compound & space group & method & ΔHf [eV per atom] \\
\hline
monoclinic LaFeSnO5 & #15 & r²SCAN+U+rVV10 & -2.47 \\
tetragonal MgAlPO & #119 & r²SCAN+rVV10 & -1.66 \\
V2CoRuGeAs & P21/m & DFT (r2SCAN) & -0.36 \\
Mo8O21 & C2 & hybrid DFT (HSE06) & -1.84 \\
tetragonal Ta3Pt4C & #99 & DFT (r2SCAN) & -0.72 \\
Sn3O5Te & P2/m & r²SCAN+rVV10 & -1.62 \\
trigonal Bi2SnO6 & #149 & DFT (r2SCAN) & -1.31 \\
orthorhombic CrHfTiO7 & #57 & r²SCAN+rVV10 & -2.80 \\
monoclinic PdGa2O5 & #12 & DFT (r2SCAN) & -1.42 \\
orthorhombic Zr5GaBi2 & #62 & r²SCAN+rVV10 & -0.55 \\
orthorhombic Ba2Sr3(BO3)3Cl & #20 & DFT (r2SCAN) & -3.07 \\
orthorhombic MnAuSi2 & #51 & DFT (r2SCAN) & -0.12 \\
trigonal GaSnSe2 & #156 & rev-vdW-DF2 & -0.46 \\
Lu2CuO4 & I4/mmm & hybrid DFT (HSE06) & -2.73 \\
cubic Sr3PbSe4 & #221 & r²SCAN+rVV10 & -1.96 \\
Mn2WO7 & P-1 & r²SCAN+U+rVV10 & -1.93 \\